| Crystal | Symmetry | Case | Functional | Remark | Result |
|---|---|---|---|---|---|
| nickel monosilicide | Pmmn | +1.2% uniaxial strain along [010] | DFT-LDA | - | N(E) within ~0.2 eV of E_F 0.271 states/eV per atom; mean Fermi velocity ⟨v_F⟩ 5.805 10⁵ m/s |
| HfTa3Si2Ge2 | Pm | at 3 GPa | WC | - | N(E) within ~0.2 eV of E_F 0.551 states/eV per atom |
| Ni2InSb | P21 | at 3 GPa | LDA (VWN) | - | N(E) within ~0.2 eV of E_F 0.446 states/eV per atom |
| Sn₃Ge₅ | Pmm2 | - | DFT-LDA | - | N(E) within ~0.2 eV of E_F 0.081 states/eV per atom |
| MnNiP | P-62m | - | GGA-PBE | - | N(E) within ~0.2 eV of E_F 0.635 states/eV per atom; degree of spin polarisation around E_F -55.21 %; maximum local spin moment 2.319 μB |
| HfNi₂Sb | P6₃/mmc | - | DFT-LDA | - | N(E) within ~0.2 eV of E_F 0.694 states/eV per atom |
| B2 MgY | Pm-3m | - | GGA-PBEsol | - | N(E) within ~0.2 eV of E_F 1.247 states/eV per atom; mean Fermi velocity ⟨v_F⟩ 2.860 10⁵ m/s |
| PbZnSeTe | Pmm2 | on the lattice of CdZnSeTe | PBE+D3(BJ) | - | N(E) within ~0.2 eV of E_F 0.236 states/eV per atom; mean Fermi velocity ⟨v_F⟩ 6.172 10⁵ m/s |
| titanium monoarsenide | P6₃/mmc | -1.5% uniaxial strain along [1-100] | DFT-LDA | - | N(E) within ~0.2 eV of E_F 0.399 states/eV per atom; energy relative to the unstrained structure 1.777 meV per atom; uniaxial stress σ (positive in tension) -2.365 GPa |
| mercurous oxide | Pn-3m | at 2 GPa | r2SCAN+D3(BJ) | doubtful | N(E) within ~0.2 eV of E_F 0.225 states/eV per atom |
| L12 AgPt3 | Pm-3m | - | r2SCAN meta-GGA | - | N(E) within ~0.2 eV of E_F 0.882 states/eV per atom; mean Fermi velocity ⟨v_F⟩ 4.351 10⁵ m/s |
| Ba₂TiMnSb₄ | I-4m2 | +1.5% shear strain between [110] and [001] | GGA-PBEsol | doubtful | N(E) within ~0.2 eV of E_F 0.522 states/eV per atom; degree of spin polarisation around E_F -77.85 %; maximum local spin moment 3.567 μB; energy relative to the unstrained structure 0.590 meV per atom; shear stress σ_s 0.429 GPa |
| TlIn₂ | P6/mmm | on the lattice of TlBi2 | r2SCAN meta-GGA | - | N(E) within ~0.2 eV of E_F 0.527 states/eV per atom; mean Fermi velocity ⟨v_F⟩ 9.072 10⁵ m/s |
| InAl3C3 | P-6m2 | +0.75% uniaxial strain along [1-100] | GGA-PBEsol | - | N(E) within ~0.2 eV of E_F 0.267 states/eV per atom; energy relative to the unstrained structure 0.312 meV per atom; uniaxial stress σ (positive in tension) 1.023 GPa |
| Ca₂GaSn | Amm2 | - | r2SCAN meta-GGA | - | N(E) within ~0.2 eV of E_F 0.269 states/eV per atom; mean Fermi velocity ⟨v_F⟩ 4.954 10⁵ m/s |
| Zr3CrN4 | Pm-3m | - | SCAN | - | N(E) within ~0.2 eV of E_F 0.309 states/eV per atom; degree of spin polarisation around E_F 16.78 %; maximum local spin moment 3.280 μB |
| dicobalt phosphide | Fm-3m | on the lattice of Rh2P | GGA-PBE | doubtful | N(E) within ~0.2 eV of E_F 0.808 states/eV per atom |
| AlV3O6 | R3 | - | BLYP | - | N(E) within ~0.2 eV of E_F 0.680 states/eV per atom; degree of spin polarisation around E_F 99.94 %; maximum local spin moment 1.855 μB |
| SrAg₂Si₂ | I4/mmm | - | WC | - | N(E) within ~0.2 eV of E_F 0.297 states/eV per atom |
| La2RuAlO6 | P4/mmm | - | WC | - | N(E) within ~0.2 eV of E_F 0.355 states/eV per atom |
| TaSi2 | Fddd | - | GGA-PBEsol | - | N(E) within ~0.2 eV of E_F 0.287 states/eV per atom |
| TaMoN₂ | Pmm2 | - | r2SCAN meta-GGA | - | N(E) within ~0.2 eV of E_F 0.382 states/eV per atom; mean Fermi velocity ⟨v_F⟩ 4.501 10⁵ m/s |
| TiNbSi4 | F222 | -0.75% uniaxial strain along [001] | GGA-PBEsol | - | N(E) within ~0.2 eV of E_F 0.249 states/eV per atom; uniaxial stress σ (positive in tension) -3.278 GPa |
| Ti₂SiGe | Pmma | -1% biaxial strain in the (010) plane | SCAN | - | N(E) within ~0.2 eV of E_F 0.391 states/eV per atom; energy relative to the unstrained structure 1.904 meV per atom; mean in-plane stress σ_∥ (positive = tensile) -1.401 GPa |